Simulation summary

Within r²SCAN+rVV10, the etch step (*O)HfF3 + HCl(g) → *OH + HfClF3(g) (HCl breaking the last Hf-O back bond; once the site has reacted with 2 HF; Hf in place of the reacting Si atom; the site also has a dative bond to *OH) on low-cristobalite SiO2(101) carrying 4.9 single silanol (≡Si–OH) sites per nm² (1.63 nm² supercell) (remark: the reference surface relaxed to a lower form; the saddle covers only a later part of the step) is found to have a zero-point correction to the activation barrier (from the adsorbed state) of -0.04 eV and a zero-point correction to the transition-state energy (relative to the separated reactants) of 0.04 eV.